DFT results

* bixbyite diindium trioxide [Ia-3, #206], As incorporated on the O sublattice, net spin moment: 1 μB for charge +4, 0 μB for charge +3: DD-r²SCAN (remark: it has rearranged away from the named sites; one charge is never the lowest (negative U); such barriers missed their lab check, and real ones can be far lower) Marcus barrier for electron capture in charge state +4 0.08 eV